Task: estimate the PBEsol on HSE06 geometries result for Pd on Zr's site in monoclinic ZrO2 [P21/c] (charge -3, spin 1/2, about C1 symmetry).
Answer: total oxygen spin population 0.28 electrons, total palladium spin population 0.66 electrons and total zirconium spin population 0.06 electrons